{"compound": "Sn3Ge3Si4", "space_group": "Cm", "system": "neutral Ge vacancy (next to 1 Ge, 1 Si and 2 Sn), supercell size: 30 atoms, reference: pure elements", "method": "LDA", "remark": "doubtful: it includes the strain energy of another functional's geometry", "defect formation energy [eV]": 2.1}
{"compound": "MgNi4P2", "space_group": "P42/mnm", "system": "neutral Ni antisite on the Mg site, supercell size: 28 atoms, reference: pure elements", "method": "r2SCAN", "defect formation energy [eV]": 1.4}
{"compound": "WTi8CrC10", "space_group": "C2/m", "system": "neutral W antisite on the Ti site (site 2 of 4), supercell size: 40 atoms, reference: pure elements", "method": "SevenNet-0 (machine-learned potential)", "defect formation energy [eV]": 1.2}
{"compound": "MgLaRu", "space_group": "P31m", "system": "neutral Ru vacancy (next to 6 La and 3 Mg), supercell size: 27 atoms, reference: pure elements", "method": "PBEsol", "defect formation energy [eV]": -0.2}
{"compound": "Sc3Ir2Sn", "space_group": "P4/mmm", "system": "neutral O interstitial, supercell size: 24 atoms, reference: pure elements", "method": "optPBE-vdW", "remark": "doubtful: it includes the strain energy of another functional's geometry", "defect formation energy [eV]": -3.4}
{"compound": "MgCu2GeSe4", "space_group": "I-42m", "system": "neutral Cu vacancy, 32-atom cell, from the pure elements", "method": "r2SCAN+D3(BJ)", "defect formation energy [eV]": 0.5}
{"compound": "Li2TlBiCl6", "space_group": "R-3", "system": "neutral Cl vacancy, supercell size: 30 atoms, reference: pure elements", "method": "r2SCAN", "defect formation energy [eV]": 2.9}
{"compound": "Ni5InTe", "space_group": "P4/mmm", "system": "neutral Ni vacancy (12-fold site), 28-atom cell, from the pure elements", "method": "r2SCAN+rVV10", "defect formation energy [eV]": 0.7}
{"compound": "CuZn2GaSe4", "space_group": "R3m", "system": "neutral Cu vacancy, supercell size: 32 atoms, reference: pure elements", "method": "HSE06", "remark": "doubtful: it includes the strain energy of another functional's geometry", "defect formation energy [eV]": 0.9}
{"compound": "InGaAl4As6", "space_group": "P3m1", "system": "neutral As vacancy (site 3 of 6), supercell size: 48 atoms, reference: pure elements", "method": "mBEEF", "remark": "doubtful: it includes the strain energy of another functional's geometry", "defect formation energy [eV]": 4.6}
{"compound": "FeAl5", "space_group": "P21/m", "system": "neutral Fe interstitial, 36-atom cell, Fe-rich", "method": "PBEsol", "defect formation energy [eV]": 0.4}
{"compound": "WSTe", "system": "neutral Te antisite on the W site (12-fold site) in a sheet, supercell size: 36 atoms, reference: pure elements", "method": "MACE-MPA-0 (machine-learned potential)", "defect formation energy [eV]": 3.4}
{"compound": "CrPd14Te", "space_group": "P4/mmm", "system": "neutral Pd vacancy (site 3 of 5), supercell size: 32 atoms, reference: pure elements", "method": "MACE-MPA-0 (machine-learned potential)", "defect formation energy [eV]": 1.3}
{"compound": "TaNb3P4", "space_group": "Cm", "system": "neutral Ta antisite on the Nb site (site 2 of 3), supercell size: 24 atoms, reference: pure elements", "method": "PET-OMAD-S (machine-learned potential)", "defect formation energy [eV]": 0.1}
{"compound": "Cs2TlCl5", "space_group": "I4mm", "system": "neutral Cs vacancy, supercell size: 32 atoms, reference: pure elements", "method": "r2SCAN+rVV10", "remark": "doubtful: it includes the strain energy of another functional's geometry", "defect formation energy [eV]": 6.2}
{"compound": "Ba2V5O9", "space_group": "P4/mmm", "system": "neutral Ba vacancy, 32-atom cell, from the pure elements", "method": "vdW-DF2", "remark": "doubtful: it includes the strain energy of another functional's geometry", "defect formation energy [eV]": 5.1}
{"compound": "Pb7S3Se4", "space_group": "C2/m", "system": "neutral Se-on-S antisite (site 2 of 2), 42-atom cell, from the pure elements", "method": "LDA", "remark": "doubtful: it includes the strain energy of another functional's geometry", "defect formation energy [eV]": 0.1}
{"compound": "Ni7Cu2", "space_group": "P-62m", "system": "neutral Ni vacancy (13-fold site), 27-atom supercell, Cu-rich conditions", "method": "r2SCAN", "defect formation energy [eV]": 1.6}
{"compound": "Ba3ScBi2O9", "space_group": "P-3m1", "system": "neutral Ba vacancy (site 2 of 2), supercell size: 30 atoms, reference: pure elements", "method": "PET-OMAD-S (machine-learned potential)", "defect formation energy [eV]": 7.2}
{"compound": "Cd5ZnSe2Te4", "space_group": "P3m1", "system": "neutral Se vacancy (site 1 of 2), supercell size: 48 atoms, reference: pure elements", "method": "PET-MAD-S 1.6 (machine-learned potential)", "defect formation energy [eV]": 3.0}
{"compound": "YbNiC2", "space_group": "Amm2", "system": "neutral Yb vacancy, supercell size: 32 atoms, reference: pure elements", "method": "GAM", "remark": "doubtful: it includes the strain energy of another functional's geometry", "defect formation energy [eV]": 3.3}
{"compound": "Zn3S2Te", "space_group": "Imm2", "system": "neutral Zn vacancy (next to 3 S and 1 Te), supercell size: 30 atoms, reference: pure elements", "method": "PBEsol", "defect formation energy [eV]": 2.8}
{"compound": "Pd5Se8", "space_group": "I-4m2", "system": "neutral Pd vacancy (6-fold site), 26-atom supercell, Pd-rich conditions", "method": "r2SCAN", "defect formation energy [eV]": 2.3}
{"compound": "Cd5ZnS4Se2", "space_group": "P3m1", "system": "neutral S vacancy (site 1 of 4), supercell size: 36 atoms, reference: pure elements", "method": "r2SCAN", "defect formation energy [eV]": 3.2}
{"compound": "InAl2N2P", "space_group": "Cm", "system": "neutral P vacancy (next to 4 Al), 36-atom cell, from the pure elements", "method": "HSE06", "remark": "doubtful: it includes the strain energy of another functional's geometry", "defect formation energy [eV]": 3.4}
{"compound": "LaRhAl11", "space_group": "P-1", "system": "neutral Rh self-interstitial, supercell size: 26 atoms, reference: pure elements", "method": "PET-MAD-S 1.6 (machine-learned potential)", "defect formation energy [eV]": -0.8}
{"compound": "CaIrSn", "space_group": "P31m", "system": "neutral Sn vacancy, supercell size: 27 atoms, reference: pure elements", "method": "PBEsol", "defect formation energy [eV]": 2.7}
{"compound": "Mg2Zn6S7Se", "space_group": "Cm", "system": "neutral Mg vacancy (site 1 of 2), supercell size: 32 atoms, reference: pure elements", "method": "HSE06", "remark": "doubtful: it includes the strain energy of another functional's geometry", "defect formation energy [eV]": 6.3}
{"compound": "Hf6GaBi2", "space_group": "P-62m", "system": "neutral Hf vacancy (12-fold site), supercell size: 27 atoms, reference: pure elements", "method": "r2SCAN", "defect formation energy [eV]": 2.1}
{"compound": "V6SiC3", "space_group": "P21/m", "system": "neutral vanadium antisite on the Si site, supercell size: 40 atoms, reference: pure elements", "method": "PBEsol", "defect formation energy [eV]": 2.4}
{"compound": "Ta4W3Mo4", "space_group": "C2/m", "system": "neutral Ta antisite on the Mo site (next to 3 Mo, 2 Ta and 3 W), supercell size: 44 atoms, reference: pure elements", "method": "r2SCAN", "defect formation energy [eV]": -0.1}
{"compound": "Ga7AlN5As3", "space_group": "Cm", "system": "neutral Ga-on-As antisite (site 1 of 3), 32-atom cell, from the pure elements", "method": "r2SCAN", "defect formation energy [eV]": 1.3}